First-principles data

Within LAK on r2SCAN geometries, ZnO (P63mc) with Lu on 1.39% of the Zn sites (5.9×10²⁰ cm⁻³) (periodic array of neutral dopants, at the undoped r2SCAN lattice, no spin-orbit coupling) (remark: the same calculation in HSE06 missed its lab check) is found to have a theoretical ΔEg on doping (host-like band edges) of 0.022 eV.
a complex of one oxygen vacancy and 2 hydrogen atoms near the interface between HfO₂/SiO₂ and Si₀.₇₅Ge₀.₂₅(001) strained to the Si lattice (in a-SiO₂, 0.9 Å from Si₀.₇₅Ge₀.₂₅/SiO₂ interface 1 at the top Si₀.₇₅Ge₀.₂₅(001) surface) was studied in hybrid DFT (HSE06) (remark: one site in one model; shallow levels aren't counted), where its defect charge q stable over the whole Si₀.₇₅Ge₀.₂₅ bandgap equals 0.00 e.
K substituting for In in cubic ordered In₀.₂₅Al₀.₇₅P (P4̄3m) (atomically ordered alloy) was studied in r2SCAN with HSE06 band edges (remark: the host's gap may be too narrow), where its (+1/0) donor level above the valence band equals 0.67 eV and its (+1/0) donor level below the conduction band equals 1.74 eV.
Within optB88-vdW//rev-vdW-DF2, the elementary step HCOOH* ⟶ CHOH* + O* on a Rh(111) surface precovered with hexafluoroacetylacetonate at 1.3 nm⁻² (1.57 nm² cell, hfac: hexafluoroacetylacetonate) (remark: the same calculation in rev-vdW-DF2 missed its lab check on clean surfaces' barriers; the barrier may be too high, as the path starts above the reactants' lowest state; the clean surface's value is doubtful; the clean surface's cell may differ in width) is found to have a change in transition-state energy from the clean surface, with both energies relative to the gas of -0.17 eV.
The W–Al complex (W_Hf–Al_Hf) in m-HfO₂ (charge -2, spin 3/2, about C1 symmetry, nucleus: Al with 6 O at 1.86 to 2.18 Å, part of the defect, 3.79 Å from the atom with the most spin) was studied in PBEsol on HSE06 geometries (remark: the isotropic part lacks core polarization), where its isotropic hyperfine parameter a for ²⁷Al equals 8.72 MHz and its axial part b of the aluminum-27 hyperfine interaction (A∥ = A_iso + 2b) equals 0.50 MHz.
gaseous BHMe2 (name: dimethylborane) was studied in binary-encounter-Bethe (BEB) theory on G0W0 levels//ωB97X-D3(BJ) (remark: this method missed its lab check), where its peak total electron-impact ionisation cross-section equals 8.82 Å².
the aqueous scission of the gallium–nitrogen bond in GaCl₂(H₂O)-NHGa(OH)₂(H₂O) (a molecular model for GaN) by HF in the presence of H₃O⁺ (3 more waters included explicitly, 1 mol dm⁻³ etchant with its components already associated, metal first takes up the new ligand) was studied in ωB97M-V/C-PCM//B3LYP-D4 (remark: this method missed its lab check; the change with temperature is unreliable; the metal has fewer neighbors than in many solids, so may react far more easily than its film; the metal may hold too few waters; ωB97M-V's barriers on metals are below measured ones; forms with a further bridge, which can be much lower, were left out), where its log10 of the per-bond transition state theory rate in s⁻¹ at 80 °C with 1 M preformed etchant complex equals 5.1.
Within HISS, Ge on Zn's site in zinc-blende ZnSe (F-43m) (net spin 0 μB at charge +2 and 1 μB at charge +1) (remark: this method missed its lab check) is found to have a (+2/+1) double donor level above the valence band of 1.42 eV and a (+2/+1) double donor level below the conduction band of 1.44 eV.
An O atom (bonded to 2 Ga and 1 Zn; 3.92 Å from the defect) at an O vacancy (charge +2; the missing O was bonded to 2 Ga and 2 Zn; nearest metals Ga at 2.2 Å, Zn at 2.4 Å, Ga at 2.4 Å, Zn at 2.7 Å and Zn at 2.8 Å) in amorphous gallium zinc oxide with an atomic Ga:Zn ratio of 2:1 was studied in DFT (r2SCAN) (remark: such values missed their lab check; a learned potential made the glass), where its C_Q(¹⁷O) equals -2.47 MHz and its EFG asymmetry parameter η equals 0.08.
Within DFT (LDA), Zr-site co-substituted SrZrO₃ perovskite (1 Y + 1 Ta, 8-f.u. cell) (most stable configuration found, fully relaxed, P1̄ symmetry, pseudocubic a ≤ b ≤ c) (remark: not checked against measurements) is found to have a cell length a of 4.051 angstrom, a lattice constant b of 4.063 angstrom, a lattice parameter c of 4.069 angstrom, a V/Z of 66.96 Å^3, an average bond angle at anions shared by neighboring octahedra of 153.6 deg and a maximum angular distortion of the unit cell from 90° of 0.7 deg.
gaseous C9H18N3O6Sb (SMILES CN(C)C(=O)[O][Sb]([O]C(=O)N(C)C)[O]C(=O)N(C)C) (from the crystal with space group P21/c, 4 formula units per primitive cell) was studied in rev-vdW-DF2, where its lowest harmonic frequency equals 25 cm^-1.
An H atom (neighbours Ga at 1.55 Å (which has 3 O), Zn at 2.06 Å (4 O); nearest O at 2.30 and 2.46 Å) at interstitial H (charge -1; as H on metal; nearest metals Ga at 1.5 Å, Zn at 2.1 Å, Ga at 2.5 Å, Ga at 2.8 Å and Ga at 2.9 Å) in amorphous gallium zinc oxide with an atomic Ga:Zn ratio of 5:1 was studied in HSE06 on r2SCAN geometries (remark: such values missed their lab check, which had only other elements; a learned potential made the glass; usually not the lowest form at this charge), where its ²H C_Q equals 0.088 MHz and its EFG asymmetry parameter η equals 0.06.